DFT results

Task: estimate the r2SCAN+rVV10 result for Rb2CeI6 (space group P-3m1).
Answer: cell volume per atom 44.0 Å³/atom

Task: estimate the r²SCAN result for orthorhombic antiperovskite Ca3AsN.
Answer: magnetization M 0.00 Bohr magnetons per atom

Task: estimate the r²SCAN result for LuCo2 (space group P63/mmc).
Answer: ρ 10.97 g/cm^3, energy relative to competing phases -21 meV/atom, energy of cohesion 4.79 eV atom⁻¹ and density of states at the Fermi level 0.72 per eV per atom

Q: What does r²SCAN give for Zn2Mo3O8 (space group R3m) (no spin)?
A: The elastic shear modulus is 58 GPa and the elastic modulus (E) is 155 GPa.

Task: estimate the PBE0 result for Ca4Zr3Nb2F30 (space group C2/m).
Answer: theoretical energy gap 7.43 eV

Task: estimate the HSE result for rhombohedral HgHf2S (space group R-3m, no. 166).
Answer: theoretical energy gap 0.00 eV

When Mg2Sn (Fm-3m) is measured, the band gap is 0.35 eV (antifluorite).
Q: What does HSE give for antifluorite magnesium stannide?
A: The theoretical energy gap is 0.21 eV.

Q: What does HSE give for rhombohedral WLi2SiO6 (space group R3, no. 146)?
A: The theoretical direct band gap is 4.65 eV.

Task: estimate the GGA-PBE result for trigonal Sn2BO3Br (space group P-3c1, no. 165).
Answer: theoretical direct band gap 2.63 eV

Task: estimate the r2SCAN+rVV10 result for trigonal Ta4C3Sb2 (space group P-3m1, no. 164).
Answer: cell volume per atom 15.7 Å³/atom

Q: What does r²SCAN give for triclinic Mo2RuSe4 (space group P-1, no. 2)?
A: The formation energy is -0.68 eV atom⁻¹.

Q: What does r2SCAN+rVV10 give for tetragonal Bi2Hg2Os7Hf9 (space group P4mm, no. 99)?
A: The formation energy is -0.55 eV atom⁻¹.

Q: What does r2SCAN+rVV10 give for rhombohedral InNaS2 (space group R-3m, no. 166)?
A: The decomposition energy for release of solid S is 1.69 eV per S atom and the mass fraction released as S in the first step is 19.1 %.

Q: What does r²SCAN give for MnAcO3 (space group Pm-3m)?
A: The cell volume per atom is 12.4 Å³/atom.

Task: estimate the r²SCAN result for orthorhombic ZnFe3 (space group Cmmm, no. 65) (remark: the magnetic order is undecided).
Answer: max. atomic moment 2.82 μB, saturation magnetization 0.00 T, unsigned degree of spin polarisation at EF 0.0 % and energy change from FM to the most stable non-FM ordering -2 meV per magnetic atom

Q: What does DD-r2SCANH give for orthorhombic LiBeSO4F (space group C2221, no. 20)?
A: The smallest vertical gap relative to the band gap Eg, both from DD-r2SCANH is 0.08 eV.